First-principles data

According to DFT (r2SCAN), cubic NiSbP (space group P213, No. 198) has a nearest neighbours (Ni–P) of 2.32 Å and a nearest neighbours (Sb–P) of 2.53 Å.

According to r2SCAN+rVV10, trigonal NpHgGeI6 (space group P312, No. 149) has a nearest neighbours (Ge–I) of 2.99 Å, a nearest neighbours (Np–I) of 3.01 Å and a nearest neighbours (Hg–I) of 3.49 Å.

According to DFT (r2SCAN), KTlMg2F6 (space group P4/mmm) has a nearest neighbours (Mg–F) of 1.99 Å, a nearest neighbours (K–F) of 2.80 Å and a nearest neighbours (Tl–F) of 2.85 Å.

At the DFT (r2SCAN) level, Co4NiPt4 (space group I4/mmm) shows a nearest neighbours (Co–Co) of 2.41 Å and a nearest neighbours (Ni–Pt) of 2.63 Å.

According to DFT (r2SCAN), tetragonal RhRu4Ti5 (space group P4/mmm, No. 123) has a nearest neighbours (Ti–Ru) of 2.63 Å and a nearest neighbours (Ti–Rh) of 2.68 Å.

At the DFT (r2SCAN) level, monoclinic FeCeLi2H8 (space group P2/m, No. 10) shows a nearest neighbours (Fe–H) of 1.57 Å, a nearest neighbours (Li–H) of 1.80 Å and a nearest neighbours (Ce–H) of 2.44 Å.

According to DFT (r2SCAN), tetragonal GaAuV2 (space group P4/nmm, No. 129) has a nearest neighbours (V–Ga) of 2.67 Å, a nearest neighbours (V–V) of 2.68 Å and a nearest neighbours (V–Au) of 2.73 Å.

At the DFT (r2SCAN) level, monoclinic HoDy2Li3Se6 (space group C2/m, No. 12) shows a nearest neighbours (Li–Se) of 2.83 Å, a nearest neighbours (Ho–Se) of 2.84 Å and a nearest neighbours (Dy–Se) of 2.85 Å.

According to r2SCAN+U, monoclinic NpPbRb2Br8 (space group P2/m, No. 10) has a nearest neighbours (Np–Br) of 2.75 Å, a nearest neighbours (Pb–Br) of 2.92 Å and a nearest neighbours (Rb–Br) of 3.30 Å.

At the DFT (r2SCAN) level, hexagonal NiY2Sb2 (space group P63/mmc, No. 194) shows a nearest neighbours (Ni–Sb) of 2.51 Å and a nearest neighbours (Y–Sb) of 3.09 Å.

At the DFT (r2SCAN) level, tetragonal ZnIr4Sr2Sb3 (space group P-4m2, No. 115) shows a nearest neighbours (Ir–Sb) of 2.59 Å, a nearest neighbours (Ir–Zn) of 2.60 Å and a nearest neighbours (Sr–Ir) of 3.36 Å.

At the DFT (r2SCAN) level, orthorhombic Zn9Ir2La3 (space group Immm, No. 71) shows a nearest neighbours (Zn–Zn) of 2.55 Å, a nearest neighbours (Ir–Zn) of 2.58 Å and a nearest neighbours (La–Zn) of 3.04 Å.